Ge (Fd-3m), slip by 1/2[1-10] on (111), in the shuffle set, with 10×10²⁰ free electrons per cm³
functional: PBEsol on r²SCAN geometries
remark: not checked against measurements
unstable stacking-fault energy, relaxed only along the normal: 957 mJ/m²

Si (Fd-3m), slip by 1/2[1-10] on (111), in the shuffle set, under 3% tensile strain along the plane's normal, counting the work against that constant stress
functional: DFT-r2SCAN
remark: not checked against measurements
unstable stacking-fault energy, relaxed only along the normal: 1845 mJ/m²
position of the unstable stacking fault as a fraction of the slip vector (normal relaxation only): 0.5
theoretical shear strength from the maximum slope of the γ-surface slip path, with relaxation only perpendicular to the slip plane: 16.18 GPa

SiC (carborundum) (F-43m, #216), γ-line for a rigid shift of 1/6[11-2] on the (111) plane, slip between the narrowly spaced planes (glide set), 10×10²⁰ valence-band holes per cubic centimetre
functional: PBEsol on r²SCAN geometries
remark: not checked against measurements
unstable stacking-fault energy, relaxed only along the normal: 2441 mJ/m²
generalised stacking fault energy at complete slip, with relaxation restricted to the normal direction: -11.6 mJ/m²

GaP (gallium monophosphide) (F-43m, #216), γ-line for a rigid shift of 1/2[1-10] on the (111) plane, shuffle set, 2% biaxial compressive strain in the slip plane
functional: HSE06 on r²SCAN geometries
remark: not checked against measurements
unstable stacking-fault energy, relaxed only along the normal: 1532 mJ/m²